Calculated properties

crystal	space group	system	method	remark	result
Ti(CH3)Cl3 + NH2 → Ti(CH2)Cl3 + NH3 TS (abstraction, gas phase)	-	doublet reaction channel	ωB97X-D3(BJ)	-	absolute frequency of the imaginary mode 1753 cm-1; C–N bond length (additional bond between the reactants) 2.56 angstrom; Mayer bond order (MBO) of the additional C–N bond linking the reactants 0.14; overall charge on the first reactant's atoms by Hirshfeld (stockholder) partitioning -0.01 e; integrated spin density on the atoms of reactant 1 0.43
gaseous MnCp(CO)(SMe2)	-	name: carbonyl(cyclopentadienyl)(dimethyl sulfide)manganese	r2SCAN-D4//ωB97X-D3(BJ)	not checked against measurements; a ground state's spin is unsure; this method's vertical and adiabatic electronic energies are in an impossible order, so at least one is poor	adiabatic ionization energy 6.35 eV
hydroxylated α-cristobalite SiO2(101) (single silanols, 4.9 OH/nm²)	-	band of the O-H stretch of hydrogen-bonded OH bonded to Si (one mode per cell) at the reacting site after the step O-HfCl2(OH)* + H2O → O-HfCl(OH)2* + HCl (earlier: HfCl4 binds at O-H and loses Cl as HCl, then H2O replaces the grafted group's Cl with OH, releasing HCl), computational cell 1.6 nm² in area	r2SCAN+rVV10	the product may have lower forms	mean length of the bonds involved in the stretch 0.982 angstrom; Cartesian spring constant between the bonded atoms along the internuclear axis 39.8 eV/Å²; hydrogen-bonded H···O separation 1.74 angstrom
amorphous In-Zn oxide (In:Zn = 1:2)	-	Zn atom (bonded to 4 O at 1.94 to 2.17 Å), defect-free, quenched sample 3	LAK on r2SCAN geometries	such values missed their lab check; a learned potential made the glass	nuclear quadrupole coupling constant C_Q of ⁶⁷Zn 22.6 MHz
hydroxylated (010) surface of β-Ga2O3 with OH densities of 5.8 nm⁻² (terminal) and 5.8 nm⁻² (bridging)	-	surface Ga atom (bonded to 5 O, and to O of the adsorbate; 1.7 Å below the adsorbate-free surface's top heavy atom) beside reacted HCOOH (split into CHO2 (on Ga) and H (on O)), θ = 0.73 nm⁻²	r2SCAN+rVV10	other products may be lower	shortest Ga–O bond length 1.91 angstrom; distance from Ga to its farthest bonded O neighbor 2.12 angstrom; distance from surface Ga to the bonded O atom of the adsorbate 2.03 angstrom
amorphous Ga-Zn-O with Ga:Zn = 5:1	-	O atom (bonded to 2 Ga and 1 Zn at 1.82 to 2.00 Å), sample 7, generated by quenching, no defect introduced	r2SCAN with semicore states	such values missed their lab check; a learned potential made the glass	¹⁷O quadrupole coupling C_Q (eQV_zz/h) 5.75 MHz
OH-covered a-InGaZnO4 with 6.9 OH nm⁻²	-	reaction O-SnBr3* + H2O → O-SnBr2(OH)* + HBr (co-reactant's ligand exchange; following O-H* + SnBr4 → O-SnBr3* + HBr; the grafted Sn is bonded to three O of the surface), slab model with a 1.16 nm² lateral cell	transition-state theory on r2SCAN+rVV10	this method missed its lab check on barriers; a lower path may exist; one patch of a glass that a learned potential made; other bonds change too; the barrier may be largely the molecule's release from another site; the products lie above the transition state; the saddle may be that of another motion	log10 of the reaction rate per free site in s⁻¹ from the gas at 1 Torr and 300 °C -0.7; log10 of the reaction rate per free site in s⁻¹ from the gas at 1 Torr and 400 °C -0.2; lg(k/s⁻¹), adsorbed state → TS, at 100 °C -6.5; lg(k/s⁻¹), adsorbed state → TS, at 200 °C -2.3; lg(k/s⁻¹), adsorbed state → TS, at 300 °C 0.5; lg(k/s⁻¹), adsorbed state → TS, at 400 °C 2.5
bare Al(111)	-	surface Al atom (bonded to 7 Al, and to O of the adsorbate; 0.2 Å above the adsorbate-free surface's top heavy atom; one of 2 alike) beside intact adsorbed CO2, coverage 0.91 per nm²	r2SCAN ΔSCF on r2SCAN+rVV10 geometries	its lab check passed, but had no case like this; at best metastable, as a reacted form is lower	Al 2p3/2 BE (vs. E_F, one-point calibration to experiment) 73.07 eV; XPS chemical shift of Al 2p3/2 from the substrate component 0.42 eV; initial-state contribution to the Al 2p3/2 core-level shift relative to the substrate peak 0.32 eV; relaxation contribution to the Al 2p3/2 chemical shift with respect to the substrate peak 0.10 eV
SrTiO3 with an amorphous structure	-	reaction Sr-O + NH3 → Sr-NH2 + H-O of one molecule with one Sr-O bond, at one 2.41 Å bond picked for a low transition state, with the attacked Sr bonded to 7 O, and the leaving O to 2 Ti and 1 Sr at angles of 106° and 159° to the bond, at the transition state	r2SCAN+rVV10	a learned potential made the glass; other bonds change too; the attacked bond doesn't fully break	distance between the attacked Sr and the leaving O 2.50 angstrom; distance between the attacked Sr and the N of the molecule 3.01 angstrom; distance between the N of the molecule and the transferred H 1.51 angstrom; internuclear distance r from the migrating H to the leaving-group O 1.08 angstrom
one O atom on a suspended h-BN monolayer with a N-centred tetravacancy (the N and its three nearest neighbours removed)	-	-	RPBE-D3(0) on r2SCAN+rVV10 geometries	r2SCAN+rVV10 missed the one such barrier measured; bonds of the sheet break open; only between two bound sites, not for getting free; leaving the opening costs more; partly strain, at r2SCAN+rVV10's lattice constant	barrier height for translocation through the sheet starting from where it lands 0.08 eV
amorphous multicomponent oxide with In, Ga and Zn cations in a mole ratio of 3:1:1	-	O atom (bonded to 2 In and 1 Ga; to 2 In and 2 Zn without the defect; 3.60 Å from the defect) at interstitial H (charge -1; as a hydroxyl; nearest metals Zn at 2.4 Å, In at 2.6 Å, Ga at 2.6 Å, In at 2.7 Å and In at 2.9 Å)	HSE06 on r2SCAN geometries	such values missed their lab check; a learned potential made the glass; metals trap two of the electrons, and in HSE06 such forms are almost never as stable as charge +1; includes a lasting rearrangement of the glass	¹⁷O quadrupole coupling C_Q (eQV_zz/h) 4.10 MHz
PtAl2	Fm-3m	freestanding (100) thin film (t = 0.49 nm), 3-layer slab, Al-terminated on both sides	r²SCAN	-	N(E_F) 0.295 states/(eV atom)
amorphous Ga-Zn-O with Ga:Zn = 1:2	-	O atom (neighbours Zn at 1.94 Å (which has 4 O), Ga at 1.95 Å (4 O), Zn at 1.99 Å (4 O), Zn at 2.06 Å (5 O); 3.65 Å from the defect) at interstitial H (charge -1; as H on metal; nearest metals Zn at 1.7 Å, Ga at 1.7 Å, Ga at 2.7 Å, Zn at 2.8 Å and Zn at 3.1 Å)	r²SCAN	not checked against measurements; a learned potential made the glass; usually not the lowest form at this charge; without the cell's charged background, about 0.2 eV higher per unit of positive charge; with the core hole its sign may differ	initial-state O 1s core-level shift (CLS) from the mean O binding energy in the defect-free film -0.30 eV; ΔE_B(O 1s, initial state) with respect to the same site in the defect-free cell -0.43 eV
reaction Ir(hfac)(CO)2(g) + 2 HCOOH(g) → Ir(s) + CF3CHO(g) + 7 CO(g) + 1/2 H2(g) + 3 HF(g)	-	hfac: hexafluoroacetylacetonate	ωB97M(2) with measured sublimation enthalpies	the same calculation in ωB97M-V missed its lab check	enthalpy of reaction at 298 K 3.55 eV
gaseous CFClI	-	name: chlorofluoroiodomethyl radical	binary-encounter-Bethe (BEB) theory on G0W0 levels//ωB97X-D3(BJ)	not checked against measurements	electron energy at which the ionization cross section peaks 70 eV
a single C adatom on bare WC(0001), ending in W	-	-	rev-vdW-DF2	not checked against measurements	E_ads (vs. isolated atom, negative = bound) -7.400 eV